Within GFN1-xTB (tight binding), SnGe [I-4m2, No. 119] is found to have a lowest optical phonon frequency at Γ (imaginary shown as negative) of 20.54 cm⁻¹.

A sheet of SnSe was studied in PET-OMat-S (machine-learned potential), where its lowest optical phonon frequency at Γ (imaginary shown as negative) equals 47.49 cm⁻¹.

Within DFT-PBEsol, PbCdSe2 [R-3m, No. 166] is found to have a lowest optical phonon frequency at Γ (imaginary shown as negative) of 62.85 cm⁻¹.

Within DFT-r2SCAN, zirconium dioxide [P42/nmc, No. 137] is found to have a lowest optical phonon frequency at Γ (imaginary shown as negative) of 101.1 cm⁻¹, a one-third of the trace of the high-frequency dielectric tensor of 5.073, a directionally averaged long-wavelength refractive index of 2.252 and a linear birefringence (e-ray index minus o-ray index) of -0.132. In experiments on it, the electronic permittivity is 4.9 (tetragonal, average over directions). In experiments on ZrO2 (phase not stated), the size of the birefringence is 0.07. In experiments on ZrO2 (tetragonal, P42/nmc), the refractive index is 2.05 (film, visible region, approximate).

Ge3C [P3m1] was studied in DFT-PBE, where its lowest optical phonon frequency at Γ (imaginary shown as negative) equals 66.60 cm⁻¹.

Al4P2AsSb [Pmm2, No. 25] (+1.5% uniaxial strain along [001]) was studied in GFN1-xTB (tight binding), where its lowest optical phonon frequency at Γ (imaginary shown as negative) equals 39.16 cm⁻¹.

LiIn3 [Pm-3m, No. 221] was studied in PET-OMat-S (machine-learned potential), where its lowest optical phonon frequency at Γ (imaginary shown as negative) equals 57.95 cm⁻¹.

Within MACE-MPA-0 (machine-learned potential), Sn2ScTaO6 [P4/mmm, No. 123] is found to have a lowest optical phonon frequency at Γ (imaginary shown as negative) of -194.9 cm⁻¹.

marcasite-type ruthenium diantimonide [Pnnm, No. 58] (+2.4% biaxial strain in the (001) plane) was studied in DFT-PBE, where its lowest optical phonon frequency at Γ (imaginary shown as negative) equals 83.15 cm⁻¹.

Pt3CoNi8 [Pmmm, No. 47] was studied in EAM (force field), where its lowest optical phonon frequency at Γ (imaginary shown as negative) equals 76.35 cm⁻¹.

SnSiC2 [P63mc] (on the lattice of PbSiC2) was studied in DFT-PBEsol, where its lowest optical phonon frequency at Γ (imaginary shown as negative) equals 82.15 cm⁻¹.

Within PET-OMat-S (machine-learned potential), CoNi2Ag3 [Cm, No. 8] is found to have a lowest optical phonon frequency at Γ (imaginary shown as negative) of 72.43 cm⁻¹.

Within MACE-MPA-0 (machine-learned potential), GaAlP2 [R3m] (on the lattice of GaAlAs2) is found to have a lowest optical phonon frequency at Γ (imaginary shown as negative) of 104.3 cm⁻¹.

HfZrS4 [I-4m2, No. 119] was studied in DFT-PBE, where its lowest optical phonon frequency at Γ (imaginary shown as negative) equals 36.77 cm⁻¹.

Within DFT-PBE, sodium phosphide [Fm-3m, No. 225] is found to have a lowest optical phonon frequency at Γ (imaginary shown as negative) of 104.7 cm⁻¹.

Within DFT-PBEsol, scandium aluminate [P3m1, No. 156] (at 10 GPa) is found to have a lowest optical phonon frequency at Γ (imaginary shown as negative) of 159.7 cm⁻¹.